Calculated properties

Compound, Space group, System, Theory, Remark, Result
"splitting of surface-bound CH₂CHCH₂ into surface-bound CH₂CHCH and one hydrogen adatom on the nickel/silicon-terminated (010) face of NiSi (b the shortest axis, c the longest)", -, -, optB88-vdW//rev-vdW-DF2, the same calculation in rev-vdW-DF2 missed its lab check, activation barrier from the adsorbed reactant 0.76 eV
second activated complex formed as H₃PO₄ breaks the Si–N bond of Si(NH₂)₃–NH₂ (a cluster mimicking silicon nitride) in aqueous medium, -, "1 further explicit water, etchant at 1 mol/L, associative path; at this point: Si-N breaks", ωB97M-V/SMD//B3LYP-D4, -, Si-N Wiberg bond order (bond to the leaving group) 0.07; intrinsic atomic orbital charge on the central Si 1.82 e; intrinsic atomic orbital charge on the leaving N -0.87 e
the reaction Rh(acac)(cod)* → Rh(cyclo[CCH2CH2CHCHCH2CH2CH])(acac)* + H* on Rh(211) precovered with 11.2 B per nm², -, "1.78 nm² cell, acac: acetylacetonate, cod: 1,5-cyclooctadiene", r2SCAN+rVV10//rev-vdW-DF2, the same calculation in rev-vdW-DF2 missed its lab check on clean surfaces' barriers; the clean surface was searched harder than the layer; the slab's lower magnetic state isn't used; it binds differently on the clean surface, "energy of the transition state less that on the clean surface, both relative to the gas 0.88 eV"
SiH₃* on NiSi₂(111) (Si-terminated) with 9.5 Cl per nm² pre-adsorbed, -, lateral cell area: 1.15 nm², rev-vdW-DF2, "the surface itself rearranges; the layer rearranges into a higher form than its reference, and a lower one may exist", shortest bond from adsorbate Si to surface Si 2.40 Å; longest Si-H bond length within the adsorbate 1.49 Å
periclase (magnesium oxide), -, "complex formed by boron substituting for magnesium and titanium substituting for magnesium, q = +1, S = 1, approximate C1 symmetry", hybrid DFT (HSE06), -, net spin on all the B atoms 0.01 electrons; net spin on all the Mg atoms 0.08 electrons; net spin on all the O atoms 0.25 electrons; net spin on all the Ti atoms 1.66 electrons
hydroxylated monoclinic ZrO₂(-111) surface (4.5 bridging OH/nm²), -, "Br atom (in Br3Zr; bonded to Zr) of the adsorbed product of the step O-H* + ZrBr4 → O-ZrBr3* + HBr, coverage = 0.75/nm2", r2SCAN on r2SCAN+rVV10 geometries, the product may have lower forms, "Bader charge of Br (ground state) -0.64 e; Bader charge of Br (with the core hole, counting its charge) 0.09 e; adsorbate's gain of Bader electrons with the core hole (which overstates the charge transfer) 0.22"
monoclinic HfO₂(-111) with hydroxyl coverages of 2.3 OH/nm² (terminal) and 2.3 OH/nm² (bridging), -, "reaction O-H* + VO(OiPr)3 → O-VO(OiPr)2* + iPrOH (first ligand exchange), lateral cell area of 1.31 nm²", r2SCAN+rVV10, -, H-O distance at the transition state (a bond that the reaction forms) 1.09 Å; V-O distance at the transition state (a bond that the reaction forms) 1.94 Å; O-H distance at the transition state (a bond that the reaction breaks) 1.37 Å; V-O distance at the transition state (a bond that the reaction breaks) 2.13 Å; lower bound on the transition state's imaginary frequency 80 cm-1
lone Ta adatom at a step of Pt(100) whose edge runs along a close-packed row, -, -, transition-state theory on PBEsol with r2SCAN+rVV10's prefactor, "the same calculation in r2SCAN+rVV10 missed its lab check on barriers; the adatom is metastable, as it's lower once it enters or rearranges the surface", rate per path of descending the step by a hop (25 °C) 2e-28 s⁻¹; rate per path of descending the step by a hop (100 °C) 2.4e-20 s⁻¹; rate per path of descending the step by a hop (250 °C) 3.8e-11 s⁻¹; rate per path of descending the step by a hop (400 °C) 4.8e-06 s⁻¹
[Pt(CH₂N₅)₂(H₂O)₂] in aqueous solution, -, "square planar, singlet, ligand bound by 2 ring N; ligand, in any protonation state: 5-aminotetrazolate", B3LYP-D4/C-PCM with 12 explicit outer waters, -, mean bond length from Pt to the ligand's ring N 1.988 Å; mean bond length from Pt to water 2.075 Å; number of hydrogen bonds donated to the outer waters 4; number of hydrogen bonds accepted from the outer waters 6
polar Pca2₁ ZrO₂ with cation-site fractions of 3.12% Sr and 6.25% Nb, -, "σ = 0, one Zr₂₉Nb₂SrO₆₄ SQS supercell, coherent polarization reversal with polar/spacer layer exchange", DFT (r2SCAN), the same calculation in r2SCAN+rVV10 missed its lab check; real films switch at far lower fields, intrinsic coercive field from the path's steepest slope (forward) 8.3 MV/cm; intrinsic coercive field from the path's steepest slope (backward) 7.7 MV/cm
a-SiO₂ with 4.1 surface OH sites per nm², -, "band of the Si-O stretch of OH bonded to Si (the lower in wavenumber of 2 such; 2 modes per cell) at the reacting site after the step O-H* + SiMe3(OEt) → O-SiMe2(OEt)* + CH4, A_cell = 1.5 nm²", DFT-PBEsol, "not checked against measurements; one small patch, and a learned potential made the glass; the product may have lower forms", "infrared intensity (per cell, field normal to the surface) 19 km/mol"
sapphire (alumina), -, "complex formed by hafnium substituting for aluminum and hafnium substituting for aluminum, charge -2, atom: Hf with 6 O at 2.02 to 2.27 Å, part of the defect", r2SCAN ΔSCF, "such values missed their lab check, which had only other elements; the frozen core may make Hf's shifts 10 to 20% too large", initial-state part of the Hf 4f shift (relative to Hf on Al's site at charge +1) -3.79 eV
the transition state for diffusion of N into the Si/Ti-terminated Ti5Si3(0001) surface, -, "the most weakly bound atom of an adsorbed layer of 4.2 N atoms/nm² (2 per cell), with the others left on the surface, between its most stable site up to 2.15 Å deep and that 2.15 to 4.3 Å deep", rev-vdW-DF2, -, "largest displacement of a host atom (in the cell, from all its N atoms together) 0.24 Å; strain energy of the host lattice (in the cell, from all its N atoms together) 0.68 eV"
C-type yttrium oxide, -, "complex formed by calcium substituting for yttrium and silicon substituting for yttrium, charge +1, C1 symmetry, local vibrational mode: the 3rd highest of 4, mainly a stretch of O-Si", DFT (r2SCAN), "its lab check passed, but had no case like this", isotope shift of the harmonic wavenumber (³⁰Si in place of ²⁸Si at the defect's Si) -8.4 cm-1
"fluorinated β-Ga2O3(010), with 2.9 terminal F and 8.7 bridging F per nm²", -, "etch step *GaF3 + HCl(g) → *GaF3-Cl + H (on 1 O), where Cl is shared with Ga (HCl splitting its H-Cl bond), 1.37 nm² cell", rev-vdW-DF2//r2SCAN+rVV10, "not checked against measurements; the surface is metastable, as it has a lower form", activation barrier (from the adsorbed state) 1.39 eV; transition-state energy (relative to the separated reactants) 0.78 eV
hafnium carbide, Fm-3m, "vacancy-assisted nickel migration, replacing carbon, with a carbon-site vacancy as its partner", DFT (r2SCAN), -, magnetic moment of Ni (in the lowest state) 0 μB; relaxation volume (in the lowest state) 9.1 Å³; shortest Ni-Hf distance (in the lowest state) 2.42 Å